Simulation summary

| Crystal | Space group | Theory | Computed band gap [eV] | observed |
|---|---|---|---|---|
| In2GeSe4 | C2/m, #12 | HSE | 0.53 | - |
| ordered Ba1.5Sr0.5MgSi2O7 | Cm, #8 | HSE | 6.28 | - |
| Ti6MoCo5 intermetallic | P4/mmm, #123 | r²SCAN | 0.00 | - |
| mercury cadmium sulfide (Hg2CdS3) | Cc, #9 | HSE | 0.95 | - |
| calcium aluminum oxide (CaAl2O4) | P2_1/m, #11 | r²SCAN+rVV10 | 5.65 | - |
| RbOF | I4mm, #107 | r²SCAN | 3.33 | - |
| Nb2SnC MAX phase | P63/mmc | r²SCAN | 0.00 | band gap = 0 eV (a metal, no gap) |
| cesium magnesium hydride (Cs2MgH4) | I4/mmm, #139 | HSE | 3.99 | - |
| NbV3O8 | Cm | HSE | 1.64 | - |
| AlNb3O9 | P-6c2 | HSE | 5.36 | - |
| Cr2F5 | C2/c | r²SCAN+U | 1.18 | - |
| ordered Ba0.2Sr0.8O | R-3m, #166 | HSE | 4.20 | - |